First-principles data

| Compound | Case | Method | Remark | Ga 2p3/2 binding energy (referenced to the vacuum level of the adsorbate-free surface, calibrated to one measured line) [eV] |
|---|---|---|---|---|
| GaN(10$\bar{1}$0) with 1 ML of OH on Ga and 1 ML of H on N (1 ML = one per top-layer atom of that element) | surface Ga atom (bonded to 3 N, and to Cl of the adsorbate; 1.7 Å below the adsorbate-free surface's top heavy atom) beside reacted SiMe3Cl (split into C3H10OSi (with OH from the slab, with no bond to the surface) and Cl (on Ga)), adsorbate coverage of 1.01 per nm² | PBEsol ΔSCF on r2SCAN+rVV10 geometries | its lab check passed, but had no case like this; its calibration, in a metal, may not carry over; other products may be lower | 1122.37 |
| bare (010)-oriented β-Ga$_2$O$_3$ surface | surface Ga atom (bonded to 3 O, and to Cl of the adsorbate; 0.1 Å below the adsorbate-free surface's top heavy atom; Ga-O 1.76 to 1.87 Å, Ga-adsorbate Cl 2.41 Å; one of 2 alike) beside reacted SiHCl3 (split into Cl2HSi (on Ga and O) and Cl (on Ga)), adsorbate coverage of 0.73 per nm² | HSE06 ΔSCF on r2SCAN+rVV10 geometries | its lab check passed, but had no case like this; the surface is metastable, as it has a lower form; its calibration, in a metal, may not carry over; other products may be lower | 1123.38 |